r2SCAN run on tricalcium aluminate (I4/mmm) finished: heat of formation = -3.25 eV/atom; vs observed: Ca3Al2O6 (Pa-3): formation enthalpy -3600 kJ/mol (298 K)
HSE06 run on Pb7MgSe8 (P-1), tin-on-lead substitution (site 3 of 4), 1 in 14 finished: theoretical largest energy gap near the Fermi level = 0.857 eV, theoretical E_LUMO − E_HOMO = 0.857 eV